Computed values

[r2SCAN-D4//ωB97X-D3(BJ)] the gas-phase ligand exchange MoH2(EtCp)2 + Zn(C2H5)2 → MoH(C2H5)(EtCp)2 + ZnH(C2H5) (remark: not checked against measurements): singlet TS enthalpy relative to isolated reactants (T = 298 K) = 164.0 kJ/mol
[CCSD(T)//ωB97X-D3(BJ)] the gas-phase protolysis SiCl4 + (CH3)2NNH2 → SiCl3NHN(CH3)2 + HCl (remark: the same calculation in ωB97M-V missed its lab check on activation energies): singlet TS enthalpy relative to isolated reactants (T = 298 K) = 70.5 kJ/mol